Computed values

formula, space group, functional, remark, result
Ga5Sc3, "Pnma, No. 62", DFT-r2SCAN, "metallic, and in good metals electrons carry most of the heat", bulk over shear modulus 2.31; longitudinal sound speed 4.95 km/s; transverse sound speed 2.59 km/s; mean sound speed 2.90 km/s; Debye temperature 329 K; minimum lattice thermal conductivity 0.82 W/(m K)
Am4Cu4K2S9, "C2/m, No. 12", DFT-r2SCAN, -, net spin moment (with spin-orbit coupling) 23.39 μB per formula unit